r2SCAN meta-GGA run on Nb6IrSn (Pm-3, no. 200) finished: bulk modulus = 197 GPa
HSE06 hybrid DFT run on PbBiMnO6 (P-31c) finished: computed Eg^dir = 0.20 eV
r2SCAN meta-GGA run on Ir2ZnAl (P4/mmm, no. 123) finished: N(EF) including spin-orbit coupling = 0.24 per eV per atom, atomisation energy per atom including spin-orbit effects = 5.11 eV/atom
r2SCAN meta-GGA run on CePt2In (P63/mmc, no. 194) finished: computed bandgap = 0.00 eV